Computed values

compound & system & functional & remark & reaction enthalpy at 298 K [eV] \\
\hline
reaction 1/2 [NiCl2]2(g) + Si3H8(g) → NiSi2(s) + SiCl2(g) + 4 H2(g) & - & ωB97M-V with measured sublimation enthalpies and rev-vdW-DF2's formation energy of the solid & this method missed its lab check & -2.38 \\
MoBr$_4$/BH$_3$ process for Mo, MoBr$_4$(g) + 2 BH$_3$(g) → Mo(s) + 2 BHBr$_2$(g) + 2 H$_2$(g) & - & ωB97M(2) with measured sublimation enthalpies & the same calculation in ωB97M-V missed its lab check & -2.79 \\
the reaction 1/2 [RuF5]2(g) + 5/4 [AlH(CH3)2]2(g) → Ru(s) + 5/2 Al(CH3)2F(g) + 5/2 HF(g) & - & ωB97M-V with measured sublimation enthalpies & this method missed its lab check & -7.73 \\
deposition of TaSi$_2$(s) from TaF$_5$(g) and 13/2 SiH$_3$Cl(g), releasing 5/4 SiF$_4$(g), 13/4 SiH$_2$Cl$_2$(g) and 13/2 H$_2$(g) & - & ωB97M(2) with measured sublimation enthalpies and rev-vdW-DF2's formation energy of the solid & the same calculation in ωB97M-V missed its lab check & -3.46 \\
reaction Sc(acac)3(g) + 6 Al(CH3)3(g) → Al3Sc(s) + 3 Al(acac)(CH3)2(g) + 4 CH3CCH(g) + 10 H2(g) & acac: acetylacetonate & ωB97M-V with measured sublimation enthalpies and rev-vdW-DF2's formation energy of the solid & this method missed its lab check & 8.86 \\
reaction Ti(N(CH3)2)3Cp(g) + 4 AlH3(N(CH3)3)(g) → Al3Ti(s) + AlCp(g) + 4 N(CH3)3(g) + 3 HN(CH3)2(g) + 9/2 H2(g) & - & CCSD(T) with measured sublimation enthalpies and rev-vdW-DF2's formation energy of the solid & - & 2.11 \\
reaction Rh(CH2CHCH2)3(g) + Al(CH3)3(g) + 7/3 H2(g) → RhAl(s) + 29/9 CH3CHCH2(g) + 7/3 CH4(g) & - & ωB97M-V with measured sublimation enthalpies and rev-vdW-DF2's formation energy of the solid & this method missed its lab check & -5.75 \\
the reaction Ir(C2H4)2Cp(g) + 5/2 CH3CH2OH(g) → Ir(s) + 5/2 CH3CHO(g) + 9/2 C2H4(g) & - & ωB97M-V with measured sublimation enthalpies & this method missed its lab check & 1.89 \\